Relaxed structures from a DFT study of S on C's site at the 90° Shockley partial in C (Fd-3m)

They can include metastable forms and reference structures, such as a clean host or a free molecule. Learned potentials proposed many of the starting structures, and made any amorphous part.

The defect in the dipole's cell (C575S, charge +1, net moment 1 μB), relaxed in r2SCAN:
576
Lattice="12.3639 -12.4029 0.0097 13.8274 12.4029 -0.0127 0 0 10.0687" pbc="T T T"
C 12.941 -10.57 0.01
C 14.348 -10.037 0.014
C 14.285 -8.492 0.01
C 11.381 -7.984 0.006
C 15.707 -7.96 0.008
C 11.35 -6.433 0.006
C 15.691 -6.434 0.007
C 12.805 -5.921 0.007
C 12.821 -4.377 0.007
C 17.145 -4.411 0.007
C 14.284 -3.873 0.006
C 18.592 -3.926 0.018
C 5.401 -3.847 0.002
C 9.9 -3.839 0.004
C 18.622 -2.398 0.028
C 22.826 -2.416 -0.001
C 9.96 -2.286 0.007
C 14.349 -2.331 0.004
C 2.364 -1.816 0.014
C 11.476 -1.788 0.006
C 2.203 -0.248 0.031
C 11.626 -0.243 0.017
C 0.717 0.262 0.012
C 4.984 0.317 0.045
C 13.109 0.26 0.003
C 13.245 1.806 0.005
C 4.838 1.893 0.006
C 8.997 1.931 0.018
C 19.176 2.208 0.037
C 14.73 2.312 0.001
C 10.429 2.378 0.007
C 19.248 3.808 0.025
C 10.484 3.904 0.005
C 14.808 3.858 0.003
C 11.93 4.397 0.003
C 16.293 4.363 0.003
C 7.639 5.949 -0.002
C 11.954 5.928 0.003
C 16.314 5.921 0.002
C 9.08 6.439 0.012
C 13.399 6.44 0.001
C 17.785 6.442 0.003
C 9.075 7.95 0.025
C 13.384 7.981 -0.002
C 17.767 8.009 -0.002
C 10.501 8.465 -0.002
C 14.822 8.504 -0.002
C 14.761 10.05 -0.004
C 20.068 -1.929 0.117
C 8.775 0.448 0.174
C 20.379 -0.441 0.409
C 7.275 0.459 0.842
C 21.898 -0.426 1.087
C 6.948 1.945 1.139
C 7.663 -3.812 1.233
C 7.675 -2.231 1.203
C 9.263 -1.739 1.249
C 18.04 -0.369 1.236
C 15.281 0.237 1.242
C 24.755 0.239 1.244
S 21.577 2.188 1.22
C 8.327 2.477 1.248
C 5.485 4.46 1.23
C 10.785 -10.593 1.263
C 12.199 -10.052 1.27
C 12.12 -8.503 1.268
C 16.43 -8.469 1.26
C 9.184 -7.989 1.265
C 13.553 -7.98 1.268
C 9.148 -6.426 1.262
C 13.53 -6.439 1.266
C 17.843 -6.438 1.255
C 19.286 -5.954 1.265
C 6.175 -5.934 1.268
C 10.615 -5.913 1.266
C 14.973 -5.926 1.265
C 19.29 -4.454 1.277
C 10.624 -4.358 1.266
C 14.989 -4.394 1.265
C 6.169 -4.345 1.259
C 20.72 -3.963 1.314
C 12.105 -3.857 1.267
C 16.437 -3.9 1.264
C 16.488 -2.37 1.262
C 3.132 -2.322 1.274
C 12.17 -2.312 1.268
C 17.927 -1.901 1.27
C 22.115 -1.935 1.261
C 4.591 -1.762 1.282
C 13.657 -1.809 1.263
C 13.79 -0.264 1.257
C 4.44 -0.199 1.342
C 9.515 -0.189 1.312
C 2.898 0.292 1.303
C 10.971 0.283 1.283
C 11.098 1.833 1.269
C 15.427 1.783 1.257
C 2.722 1.855 1.267
C 12.56 2.33 1.266
C 16.94 2.274 1.261
C 4.107 2.404 1.258
C 17.014 3.833 1.262
C 12.632 3.872 1.263
C 8.347 3.962 1.258
C 21.523 3.955 1.252
C 18.514 4.339 1.276
C 9.784 4.428 1.263
C 14.097 4.38 1.262
C 9.799 5.939 1.268
C 14.123 5.925 1.26
C 18.527 5.924 1.264
C 11.236 6.442 1.262
C 15.583 6.441 1.26
C 11.224 7.968 1.261
C 15.566 7.993 1.258
C 12.65 8.491 1.257
C 17.021 8.526 1.258
C 12.595 10.03 1.251
C 14.008 10.564 1.253
C 13.865 12.134 1.252
C 20.714 -2.464 1.352
C 19.505 1.584 1.357
C 19.453 0.116 1.468
C 7.372 -0.158 2.316
C 6.209 2.471 2.435
C 12.942 -10.57 2.531
C 14.349 -10.035 2.533
C 9.926 -8.518 2.531
C 14.285 -8.493 2.527
C 11.376 -7.989 2.527
C 15.706 -7.967 2.524
C 6.915 -6.452 2.53
C 11.347 -6.436 2.525
C 15.689 -6.442 2.523
C 8.397 -5.917 2.521
C 12.804 -5.923 2.525
C 17.125 -5.939 2.518
C 12.82 -4.379 2.525
C 17.135 -4.43 2.524
C 8.397 -4.335 2.511
C 18.573 -3.965 2.529
C 14.283 -3.875 2.524
C 5.432 -3.818 2.523
C 9.894 -3.833 2.525
C 18.584 -2.483 2.539
C 22.826 -2.402 2.526
C 9.943 -2.276 2.53
C 14.347 -2.334 2.522
C 5.392 -2.22 2.514
C 2.355 -1.818 2.528
C 11.469 -1.785 2.532
C 15.806 -1.84 2.52
C 7.021 -1.698 2.45
C 15.923 -0.292 2.509
C 24.058 -0.303 2.485
C 2.196 -0.248 2.537
C 11.619 -0.242 2.547
C 17.37 0.172 2.486
C 22.532 0.176 2.465
C 0.721 0.262 2.521
C 13.112 0.261 2.532
C 13.248 1.806 2.525
C 4.813 1.942 2.525
C 8.966 1.88 2.517
C 14.732 2.311 2.522
C 23.861 2.325 2.53
C 10.414 2.355 2.525
C 19.24 3.806 2.547
C 10.476 3.893 2.522
C 14.809 3.859 2.521
C 6.205 3.967 2.472
C 11.927 4.39 2.521
C 16.294 4.364 2.521
C 20.749 4.363 2.535
C 7.634 4.456 2.509
C 11.951 5.925 2.52
C 16.317 5.925 2.518
C 7.639 5.956 2.52
C 9.081 6.44 2.531
C 13.398 6.438 2.518
C 17.792 6.449 2.52
C 9.078 7.946 2.545
C 13.382 7.98 2.516
C 17.778 8.026 2.515
C 10.499 8.47 2.523
C 14.82 8.503 2.515
C 14.757 10.048 2.512
C 11.857 10.542 2.507
C 19.966 -1.946 2.648
C 8.822 0.319 2.553
C 17.589 1.735 2.568
C 22.458 1.732 2.607
C 19.15 2.217 2.606
C 5.033 0.445 2.697
C 19.622 -0.467 2.946
C 6.523 0.454 3.375
C 18.127 -0.456 3.62
C 21.946 -0.328 3.745
C 6.852 1.934 3.67
C 10.78 -10.589 3.793
C 12.196 -10.053 3.793
C 12.118 -8.504 3.788
C 16.428 -8.464 3.787
C 9.167 -8.005 3.787
C 13.552 -7.981 3.786
C 9.141 -6.439 3.781
C 13.529 -6.44 3.785
C 17.845 -6.438 3.775
C 6.175 -5.936 3.788
C 10.611 -5.919 3.783
C 14.971 -5.928 3.783
C 19.286 -5.948 3.788
C 10.623 -4.363 3.782
C 14.988 -4.398 3.783
C 19.291 -4.446 3.797
C 6.169 -4.349 3.78
C 20.724 -3.957 3.819
C 12.105 -3.859 3.783
C 16.433 -3.906 3.782
C 7.658 -3.813 3.769
C 16.482 -2.383 3.782
C 3.122 -2.331 3.78
C 12.173 -2.314 3.785
C 7.667 -2.229 3.751
C 17.914 -1.938 3.772
C 22.09 -1.897 3.78
C 4.56 -1.763 3.778
C 13.659 -1.809 3.782
C 9.224 -1.739 3.809
C 13.792 -0.264 3.786
C 4.292 -0.192 3.839
C 15.273 0.239 3.775
C 24.75 0.242 3.756
C 2.847 0.286 3.805
C 10.921 0.289 3.819
C 11.089 1.833 3.789
C 15.417 1.786 3.79
C 2.717 1.858 3.785
C 12.558 2.328 3.783
C 16.918 2.283 3.796
C 21.589 2.294 3.813
C 4.107 2.419 3.785
C 8.292 2.396 3.758
C 17.01 3.84 3.785
C 8.33 3.925 3.767
C 12.631 3.872 3.78
C 21.531 3.852 3.783
C 18.515 4.346 3.794
C 9.775 4.41 3.779
C 14.097 4.379 3.779
C 5.488 4.456 3.752
C 9.793 5.929 3.784
C 14.122 5.924 3.777
C 18.527 5.926 3.782
C 11.234 6.435 3.778
C 15.583 6.439 3.777
C 11.224 7.961 3.776
C 15.564 7.991 3.774
C 12.65 8.49 3.773
C 17.016 8.522 3.773
C 12.595 10.033 3.769
C 14.01 10.565 3.77
C 13.869 12.134 3.761
C 20.712 -2.452 3.852
C 9.369 -0.193 3.858
C 20.116 1.712 3.856
C 20.487 0.174 3.981
C 6.431 -0.177 4.829
C 9.919 -8.522 5.046
C 14.285 -8.492 5.046
C 11.371 -7.99 5.045
C 15.707 -7.96 5.042
C 6.92 -6.462 5.045
C 11.344 -6.438 5.043
C 15.692 -6.434 5.041
C 8.396 -5.925 5.037
C 12.803 -5.923 5.043
C 17.132 -5.928 5.036
C 12.82 -4.379 5.042
C 17.146 -4.41 5.042
C 8.401 -4.347 5.027
C 14.285 -3.873 5.041
C 5.401 -3.848 5.038
C 9.898 -3.841 5.039
C 22.825 -2.421 5.034
C 5.344 -2.292 5.027
C 9.959 -2.287 5.042
C 14.351 -2.33 5.04
C 2.363 -1.816 5.049
C 11.475 -1.789 5.042
C 15.821 -1.836 5.034
C 6.798 -1.724 4.962
C 15.984 -0.293 5.006
C 24.092 -0.289 5.013
C 17.538 0.189 4.967
C 22.641 0.187 4.982
C 0.716 0.263 5.049
C 13.108 0.259 5.04
C 17.679 1.735 5.016
C 13.244 1.806 5.044
C 22.375 1.761 5.05
C 4.839 1.893 5.04
C 14.728 2.312 5.042
C 23.821 2.331 5.039
C 10.428 2.378 5.041
C 6.211 2.451 4.967
C 19.263 3.811 5.05
C 10.484 3.904 5.04
C 14.809 3.859 5.04
C 6.201 3.957 5
C 7.633 4.446 5.023
C 11.93 4.397 5.038
C 16.295 4.365 5.041
C 20.755 4.352 5.04
C 7.639 5.949 5.032
C 11.953 5.928 5.037
C 16.315 5.921 5.038
C 9.079 6.438 5.046
C 13.399 6.441 5.035
C 17.786 6.442 5.039
C 13.383 7.982 5.033
C 17.768 8.008 5.033
C 10.501 8.463 5.032
C 14.822 8.505 5.033
C 14.76 10.051 5.032
C 11.857 10.541 5.023
C 12.94 -10.569 5.05
C 14.348 -10.036 5.051
C 18.593 -3.926 5.054
C 18.627 -2.398 5.063
C 20.071 -1.934 5.15
C 2.202 -0.248 5.066
C 11.625 -0.244 5.052
C 4.984 0.317 5.079
C 8.997 1.931 5.052
C 19.25 2.227 5.072
C 9.075 7.948 5.058
C 8.775 0.448 5.208
C 20.399 -0.455 5.443
C 7.274 0.459 5.876
C 21.897 -0.448 6.122
C 7.674 -2.232 6.237
C 6.948 1.945 6.173
C 10.763 -10.587 6.298
C 12.189 -10.051 6.303
C 12.117 -8.503 6.301
C 16.431 -8.469 6.295
C 9.153 -8.024 6.301
C 13.552 -7.98 6.302
C 9.132 -6.448 6.297
C 13.53 -6.438 6.3
C 17.844 -6.438 6.289
C 19.286 -5.955 6.3
C 6.179 -5.939 6.303
C 10.606 -5.924 6.3
C 14.974 -5.924 6.299
C 19.291 -4.456 6.312
C 10.619 -4.364 6.3
C 14.993 -4.39 6.299
C 6.17 -4.347 6.293
C 20.721 -3.967 6.348
C 12.103 -3.859 6.301
C 16.444 -3.893 6.299
C 7.662 -3.813 6.267
C 16.501 -2.357 6.297
C 3.132 -2.322 6.308
C 12.169 -2.313 6.302
C 17.952 -1.881 6.305
C 22.116 -1.944 6.294
C 4.592 -1.761 6.316
C 13.658 -1.808 6.298
C 9.263 -1.739 6.283
C 13.792 -0.264 6.292
C 18.092 -0.322 6.269
C 9.515 -0.189 6.346
C 15.288 0.239 6.276
C 24.746 0.244 6.279
C 2.9 0.292 6.337
C 10.97 0.283 6.318
C 11.097 1.833 6.304
C 15.437 1.782 6.291
C 2.725 1.855 6.301
C 21.54 2.221 6.299
C 12.558 2.33 6.301
C 16.969 2.274 6.293
C 4.109 2.404 6.292
C 8.327 2.477 6.283
C 17.026 3.833 6.296
C 21.496 3.819 6.293
C 12.632 3.873 6.298
C 8.347 3.962 6.292
C 18.525 4.336 6.309
C 9.784 4.428 6.297
C 14.097 4.38 6.296
C 5.485 4.46 6.265
C 9.799 5.939 6.302
C 14.123 5.925 6.295
C 18.532 5.922 6.299
C 11.236 6.442 6.297
C 15.584 6.441 6.294
C 11.224 7.967 6.295
C 15.566 7.994 6.292
C 12.649 8.492 6.291
C 17.021 8.526 6.292
C 12.592 10.032 6.285
C 14.005 10.566 6.287
C 13.861 12.136 6.286
C 20.716 -2.471 6.385
C 4.441 -0.199 6.376
C 19.897 1.694 6.372
C 19.547 0.157 6.504
C 7.371 -0.158 7.35
C 8.397 -4.337 7.544
C 5.392 -2.22 7.548
C 7.021 -1.698 7.484
C 15.938 -0.287 7.538
C 24.045 -0.296 7.512
C 17.397 0.185 7.51
C 22.494 0.195 7.469
C 22.349 1.76 7.515
C 23.818 2.322 7.532
C 6.209 2.471 7.469
C 6.205 3.967 7.506
C 7.634 4.456 7.543
C 13.382 7.98 7.549
C 17.778 8.025 7.549
C 14.82 8.503 7.549
C 14.756 10.048 7.545
C 11.853 10.545 7.54
C 12.947 -10.568 7.557
C 14.352 -10.034 7.563
C 9.918 -8.525 7.554
C 14.287 -8.493 7.559
C 11.371 -7.992 7.557
C 15.707 -7.967 7.557
C 6.92 -6.462 7.559
C 11.345 -6.439 7.557
C 15.691 -6.441 7.557
C 8.394 -5.922 7.552
C 12.803 -5.924 7.558
C 17.126 -5.937 7.552
C 12.821 -4.379 7.558
C 17.137 -4.427 7.557
C 18.576 -3.962 7.562
C 14.285 -3.873 7.557
C 5.433 -3.818 7.556
C 9.892 -3.835 7.559
C 18.592 -2.477 7.573
C 22.826 -2.406 7.559
C 9.943 -2.276 7.564
C 14.35 -2.332 7.555
C 2.355 -1.818 7.561
C 11.469 -1.785 7.566
C 15.814 -1.835 7.552
C 2.197 -0.248 7.569
C 11.619 -0.242 7.58
C 0.722 0.263 7.551
C 8.822 0.319 7.587
C 13.113 0.261 7.564
C 17.644 1.734 7.573
C 13.248 1.806 7.557
C 4.814 1.942 7.559
C 8.965 1.88 7.551
C 19.248 2.232 7.622
C 14.735 2.311 7.551
C 10.413 2.355 7.559
C 19.261 3.81 7.589
C 10.476 3.893 7.556
C 14.812 3.858 7.553
C 20.757 4.349 7.555
C 11.926 4.391 7.556
C 16.299 4.364 7.553
C 11.951 5.925 7.554
C 16.319 5.924 7.552
C 7.639 5.956 7.555
C 9.081 6.439 7.566
C 13.397 6.439 7.552
C 17.794 6.448 7.554
C 9.078 7.945 7.58
C 10.5 8.469 7.558
C 19.973 -1.944 7.683
C 5.034 0.445 7.731
C 19.645 -0.458 7.979
C 6.523 0.454 8.41
C 18.133 -0.452 8.649
C 6.852 1.934 8.705
C 10.794 -10.589 8.791
C 12.205 -10.052 8.806
C 12.122 -8.503 8.814
C 16.428 -8.464 8.821
C 9.172 -8.002 8.812
C 13.554 -7.98 8.817
C 9.143 -6.437 8.811
C 13.53 -6.439 8.817
C 17.846 -6.438 8.809
C 6.176 -5.934 8.815
C 10.612 -5.918 8.815
C 14.972 -5.927 8.816
C 19.286 -5.948 8.822
C 10.623 -4.362 8.815
C 14.989 -4.397 8.816
C 19.291 -4.445 8.831
C 6.169 -4.348 8.811
C 12.106 -3.858 8.816
C 16.435 -3.904 8.815
C 7.658 -3.813 8.802
C 16.485 -2.381 8.814
C 3.122 -2.331 8.814
C 12.173 -2.314 8.818
C 7.667 -2.228 8.785
C 17.918 -1.934 8.803
C 22.091 -1.896 8.811
C 4.56 -1.763 8.812
C 13.66 -1.808 8.814
C 9.224 -1.739 8.843
C 13.794 -0.263 8.816
C 21.947 -0.326 8.765
C 15.276 0.239 8.802
C 24.754 0.241 8.779
C 2.848 0.286 8.838
C 11.089 1.833 8.822
C 15.422 1.786 8.809
C 2.718 1.858 8.818
C 12.558 2.328 8.815
C 16.929 2.281 8.805
C 21.607 2.296 8.789
C 4.107 2.419 8.819
C 8.292 2.396 8.793
C 17.014 3.838 8.814
C 8.33 3.925 8.802
C 12.632 3.872 8.814
C 21.537 3.856 8.805
C 18.517 4.344 8.828
C 9.775 4.41 8.813
C 14.098 4.378 8.812
C 5.488 4.456 8.786
C 9.793 5.929 8.819
C 14.123 5.924 8.811
C 18.528 5.926 8.816
C 11.234 6.435 8.813
C 15.583 6.438 8.81
C 11.224 7.961 8.811
C 15.564 7.991 8.807
C 12.65 8.49 8.807
C 17.016 8.522 8.806
C 12.596 10.032 8.8
C 14.01 10.565 8.802
C 13.871 12.133 8.79
C 20.724 -3.955 8.854
C 20.713 -2.45 8.888
C 4.292 -0.192 8.873
C 9.369 -0.193 8.892
C 10.921 0.29 8.852
C 20.132 1.715 8.905
C 20.494 0.178 9.027
C 6.431 -0.177 9.864
C 22.533 1.737 9.94
C 10.068 -10.068 10.044
C 6.798 -1.724 9.996
C 15.976 -0.297 10.035
C 24.108 -0.301 10.04
C 17.516 0.177 9.997
C 22.672 0.17 9.987
C 17.64 1.731 10.03
C 6.211 2.451 10.001
C 6.2 3.957 10.035
C 9.938 -8.512 10.066
C 6.916 -6.447 10.072
C 8.4 -5.918 10.067
C 17.131 -5.929 10.07
C 8.403 -4.344 10.059
C 5.344 -2.292 10.061
C 15.816 -1.839 10.066
C 7.633 4.446 10.058
C 20.75 4.375 10.057
C 11.862 10.537 10.056
